Simulation summary

We ran r²SCAN+rVV10 on SiI4 adsorbed on fluorinated α-Al2O3(0001), with 15.3 bridging F per nm² (coverage 0.73 per nm², intact) and found that its shortest adsorbate-surface I(ads)···F(surf) contact (non-bonded) is 3.56 angstrom and its largest-magnitude change in I-Si bond length on adsorption (signed) is -0.001 angstrom.